Calculated properties

crystal & symmetry & functional & remark & E$_{mix}$ (ref. Li$_2$LuBiTe$_4$ and Ag$_2$LuBiTe$_4$, both P2/m) [meV/atom] \\
\hline
LiAgLuBiTe4 & P2/m & HSE06 & doubtful: it includes the strain energy of another functional's geometry & -5.588 \\